First-principles data

r²SCAN run on AgNiP (space group P4/nmm), on the lattice of MgNiP finished: mean distance to the nearest neighbour = 2.341 Å, mean distance from the Ag site to its 9 nearest neighbours = 2.794 Å
r²SCAN run on Al3NPAs (space group P3m1), +1% biaxial strain in the (11-20) plane, other dimensions held finished: mean distance to the nearest neighbour = 2.156 Å, shortest distance from P to its first shell of neighbours = 2.307 Å, longest distance from P to its first shell of neighbours = 2.365 Å
r²SCAN run on MgZn2S2Se (space group I-4m2), sheared by +1.5% between the [110] and [001] axes finished: mean distance to the nearest neighbour = 2.384 Å, shortest distance from Zn to its first shell of neighbours = 2.359 Å, longest distance from Zn to its first shell of neighbours = 2.441 Å
r²SCAN run on Mn2FeIn (space group F-43m), in the Mn2FeAl lattice finished: mean distance to the nearest neighbour = 2.589 Å, mean distance from the In site to its 8 nearest neighbours = 2.589 Å
r²SCAN run on Cu4Si (space group I4/m), uniaxial strain ∥ [001]: +2.25%, transverse dimensions constant finished: mean distance to the nearest neighbour = 2.461 Å, shortest distance from Cu to its first shell of neighbours = 2.461 Å, longest distance from Cu to its first shell of neighbours = 2.600 Å
r²SCAN run on TaCu3 (space group Pm-3m), on the lattice of TaCo3 finished: mean distance to the nearest neighbour = 2.546 Å, mean distance from the Cu site to its 12 nearest neighbours = 2.546 Å
r²SCAN run on CsNa2LaCl6 (space group R3), in the CsNa2YCl6 lattice finished: mean distance to the nearest neighbour = 2.807 Å, mean distance from the La site to its 6 nearest neighbours = 2.803 Å
r²SCAN run on Sr3Hf3Sb2P4 (space group P-1), in the Ba3Hf3Sb2P4 lattice finished: mean distance to the nearest neighbour = 2.825 Å, mean distance from the Sr site to its 6 nearest neighbours = 3.237 Å